DFT results

Na2KTlF6 (Fm-3m, no. 225) / SevenNet-l3i5 (machine-learned potential) / lowest zone-center optical phonon frequency (negative if imaginary) -118.9 1/cm
GeSi5N8 (Pm, no. 6), uniaxially strained by +1.5% along [010] / PBE / m_e* 0.47 m₀